Simulation summary

Crystal  System  Method  Remark  Result
amorphous InGaZnO_x (In/Ga/Zn molar ratio 1/4/1)  Ga atom (bonded to 4 O at 1.79 to 1.89 Å), undefected host, quenched structure no. 5  HSE06 on r2SCAN geometries  such values missed their lab check; a learned potential made the glass  ⁷¹Ga C_Q 16.4 MHz
amorphous In-Ga oxide (In:Ga = 1:2)  Ga atom (bonded to 5 O at 1.87 to 2.13 Å), defect-free, quenched sample 3  r²SCAN  such values missed their lab check; a learned potential made the glass  ⁷¹Ga C_Q -17.5 MHz; quadrupole asymmetry parameter η 0.79
amorphous gallium-zinc oxide (5:1 Ga:Zn)  Ga atom (bonded to 4 O; 3.22 Å from the defect) at an O vacancy with one H 2.1 Å away (charge -1; as H on metal; the missing O was bonded to 3 Ga; the metals nearest to the vacant site are Ga at 1.5 Å, Ga at 1.6 Å, Ga at 2.1 Å, Ga at 3.2 Å and Zn at 3.3 Å)  HSE06 on r2SCAN geometries  such values missed their lab check; a learned potential made the glass; metals trap two of the electrons; the sign means little, as η is near 1  ⁷¹Ga C_Q 16.3 MHz
amorphous In-Ga-Zn oxide (In:Ga:Zn = 1:2:1)  Ga atom (bonded to 3 O; to 4 O without the defect; 2.86 Å from the defect) at interstitial H (charge -1; as a hydroxyl; nearest metals Zn at 2.5 Å, Zn at 2.5 Å, Ga at 2.6 Å, Ga at 2.6 Å and Ga at 2.9 Å)  LAK on r2SCAN geometries  such values missed their lab check; a learned potential made the glass; metals trap two of the electrons, and in HSE06 such forms are almost never as stable as charge +1; includes a lasting rearrangement of the glass; the sign means little, as η is near 1  ⁷¹Ga C_Q -17.1 MHz
amorphous InGaZnO_x (In/Ga/Zn molar ratio 2/1/3)  Ga atom (bonded to 4 O; 3.56 Å from the defect) at an O vacancy (charge +2; the missing O was bonded to 2 Ga and 1 Zn; nearest metals Ga at 1.4 Å, Zn at 2.2 Å, Ga at 2.5 Å, Zn at 2.7 Å and Zn at 2.8 Å)  HSE06 on r2SCAN geometries  such values missed their lab check; a learned potential made the glass; includes a lasting rearrangement of the glass  ⁷¹Ga C_Q 21.2 MHz
amorphous In-Ga oxide (In:Ga = 2:1)  Ga atom (bonded to 5 O at 1.85 to 2.26 Å), defect-free, quenched sample 5  HSE06 on r2SCAN geometries  such values missed their lab check; a learned potential made the glass  ⁷¹Ga C_Q 15.3 MHz
amorphous gallium-zinc oxide (1:2 Ga:Zn)  Ga atom (bonded to 4 O at 1.81 to 1.90 Å), undefected host, quenched structure no. 7  r²SCAN  such values missed their lab check; a learned potential made the glass  ⁷¹Ga C_Q -17.5 MHz; quadrupole asymmetry parameter η 0.73
glassy Ga₂O₃  Ga atom (bonded to 5 O at 1.86 to 2.09 Å), undefected host, quenched structure no. 6  r²SCAN  such values missed their lab check; a learned potential made the glass  ⁷¹Ga C_Q -25.1 MHz; quadrupole asymmetry parameter η 0.60
amorphous In-Ga-Zn oxide (In:Ga:Zn = 1:3:2)  Ga atom (bonded to 4 O; 3.93 Å from the defect) at an O vacancy holding one H (charge -1; as H on metal; the missing O was bonded to 2 Ga and 2 Zn; nearest metals Ga at 1.8 Å, Zn at 2.2 Å, Ga at 2.4 Å, Zn at 3.3 Å and Ga at 3.6 Å)  HSE06 on r2SCAN geometries  such values missed their lab check; a learned potential made the glass; metals trap two of the electrons, and in HSE06 such forms are almost never as stable as charge +1  ⁷¹Ga C_Q 5.7 MHz
amorphous gallium-zinc oxide (2:1 Ga:Zn)  Ga atom (neighbours O at 1.84, 1.84 and 1.93 Å; H at 1.55 Å; nearest metal Ga at 2.70 Å; 1.55 Å from the defect) at an O vacancy with one H 3.4 Å away (charge +1; as H on metal; the missing O was bonded to 2 Ga and 1 Zn; the metals nearest to the vacant site are Ga at 1.7 Å, Ga at 2.0 Å, Zn at 2.1 Å, Ga at 3.3 Å and Zn at 3.4 Å)  HSE06 on r2SCAN geometries  such values missed their lab check; a learned potential made the glass; the sign means little, as η is near 1  ⁷¹Ga C_Q -28.8 MHz; quadrupole asymmetry parameter η 0.89
amorphous InGaZnO_x (In/Ga/Zn molar ratio 2/3/1)  Ga atom (bonded to 4 O; 2.06 Å from the defect) at an O vacancy (charge 0; the missing O was bonded to 1 In and 2 Ga; nearest metals In at 1.6 Å, Ga at 1.8 Å, Ga at 2.1 Å, In at 2.9 Å and In at 3.6 Å)  r²SCAN  such values missed their lab check; a learned potential made the glass  ⁷¹Ga C_Q -22.1 MHz; quadrupole asymmetry parameter η 0.83
a-InGaZnO₄ (cooling rate 270 K/ps)  Ga atom (bonded to 5 O; 3.35 Å from the defect) at interstitial H (charge +1; as a hydroxyl; nearest metals Ga at 2.4 Å, Zn at 2.5 Å, Ga at 3.2 Å, Ga at 3.3 Å and In at 3.4 Å)  HSE06 on r2SCAN geometries  such values missed their lab check; a learned potential made the glass; the sign means little, as η is near 1  ⁷¹Ga C_Q 20.6 MHz